First-principles data

[r2SCAN meta-GGA] bixbyite In2O3 (Ia-3), interstitial O, charge +2, C1 symmetry: mean distance from O to 2 O neighbours (for the defect's O) = 1.446 Å, net spin moment = 0 μB